Simulation summary

## YPb2TaO6 (Amm2), +4.5% uniaxial strain along [010], other dimensions held
PBE results
average distance from each atom to its closest neighbor: 2.076 Å
d_min(Y–first shell): 2.223 Å
first-shell Y bond distance (max.): 2.412 Å